First-principles data

HSE06 on r2SCAN geometries predicts that a Ga atom (bonded to 4 O; to 5 O without the defect; 3.88 Å from the defect) at an O vacancy holding two H (charge +2; as one H on metal and a hydroxyl; the missing O was bonded to 2 In and 1 Ga; nearest metals Ga at 1.9 Å, In at 2.0 Å, In at 2.3 Å, Ga at 3.3 Å and Zn at 3.6 Å) in a-InGaZnO4 (cooling rate 3 K/ps) (remark: such values missed their lab check; a learned potential made the glass) has a quadrupole interaction constant C_Q of the ⁷¹Ga nucleus of 18.1 MHz.